DFT results

GaPu3S6 (Cmc2_1) / DFT (r2SCAN) / cell volume per atom: 24.3 Å³ per atom